DFT results

Ge3SSeTe [Cm, #8], (010) surface, 7.9 Å thick layer by DFT (PBEsol) → VBM depth below vacuum 4.83 eV
HfTiN2 [P6_3/mmc, #194], N_i^0 defect, supercell size: 32 atoms, reference: pure elements by LAK (remark: doubtful: it includes the strain energy of another functional's geometry) → energy of formation 4.06 eV
Ti2PdZn [I4/mmm, #139] by r2SCAN meta-GGA → ΔHf -0.36 eV per atom
ScInSe2 [R3m, #160], (11-20) surface, 3.8 Å thick layer by r2SCAN meta-GGA → EA 3.56 eV
CrCoPt2 [I4/mmm, #139], (100) surface, 3.7 Å thick layer by optPBE-vdW (remark: not the ground state) → workfunction 5.24 eV
CoPd6Sb [P4/mmm, #123] by PBEsol+DMFT → largest lasting magnetic moment of any d shell in the paramagnetic regime 1.915 μB, largest instantaneous d-shell magnetic moment 2.013 μB
C15 TaCo2, Ti_Co defect, 25% Ti substitution by DFT (PBEsol) → density of states N(E) averaged over approximately EF ± 0.4 eV 1.155 states/eV per atom, net μ_spin per cell 0.001 μB, highest spin moment of any atom 0.000 μB
InGaAl2P4 [I-42m], (100) surface, 11.1 Å film by r2SCAN meta-GGA → VBM depth below vacuum 5.57 eV
HfZrTa2Se8 [C2/m], sheet, 1 layer by r2SCAN+D3(BJ) → density of states N(E) averaged over approximately EF ± 0.2 eV 0.365 states/eV per atom
Fe2AlSi [Pm-3m], neutral Si vacancy (site 1 of 2), 32-atom cell, from the pure elements by r2SCAN+rVV10 → energy of formation 1.80 eV
HT-TiPtGe [Pnma], (010) surface, 5.8 Å film by HSE06 hybrid DFT (remark: doubtful: it includes the strain energy of another functional's geometry) → surface energy γ 2.15 J/m^2
Nb6BiSb [Pm-3] by DFT-LDA → density of states N(E) averaged over approximately EF ± 0.4 eV 0.713 states/eV per atom
Ta4C2SbAs [P-6m2], Al substituting for As, 1 in 4 by DFT (PBEsol) → substitution energy 1.47 eV
MnFe2CoPt2 [P4mm, #99], (110) surface, 3.7 Å thick layer by DFT-LDA → magnetic moment per atom 2.00 μB per atom
GeS2 (germanium disulphide) [P4_2/nmc, #137], C_S defect, 1 out of 16 by rev-vdW-DF2 → substitution energy 4.86 eV
LaVO4 (lanthanum orthovanadate) [I4_1/a, #88], (001) surface, 8.9 Å thick layer by HSE06 hybrid DFT → mean NN distance 1.825 Å, height difference between the highest and lowest nuclei in the film 7.701 Å, minimum atomic pair distance r_min 1.672 Å
Pd9NiSn2 [P4/mmm, #123], Al_Sn defect, 1 out of 4 by HISS → density of states N(E) averaged over approximately EF ± 0.4 eV 0.376 states/eV per atom, spin polarization P close to the Fermi level -17.13 %, highest spin moment of any atom 1.037 μB
Hf6GeAs2 [P31m, #157], Nb_Hf defect (12-fold site), 1 out of 18 by r2SCAN meta-GGA → density of states N(E) averaged over approximately EF ± 0.4 eV 0.493 states/eV per atom
Sc4Pt2CuZn [R-3m, #166], (11-20) surface, 11.5 Å thick layer by r2SCAN meta-GGA → mean NN distance 2.739 Å, height difference between the highest and lowest nuclei in the film 9.415 Å, minimum atomic pair distance r_min 2.601 Å
IrMoO5 [Amm2, #38] by DFT (PBEsol) → a-axis lattice constant 3.744 Å, lattice parameter b 3.897 Å, c lattice constant 12.33 Å
Ca3Ga4Al2 [C2/m, #12], Al_Ca^0 defect (13-fold site), 27-atom simulation cell by DFT (PBEsol) → density of states N(E) averaged over approximately EF ± 0.4 eV 0.404 states/eV per atom
Ag4Cu [P4/mmm, #123], (110) surface, 8.0 Å thick layer by HSE06 hybrid DFT → workfunction 4.10 eV
Ba4GeP [Fddd, #70], Ga_Ge defect, 1 out of 4 by DFT-LDA → density of states N(E) averaged over approximately EF ± 0.4 eV 0.949 states/eV per atom
NbVMo3 [Cmcm], (001) surface, 8.8 Å film by PET-MAD-S 1.6 (machine-learned potential) → surface energy γ 2.70 J/m^2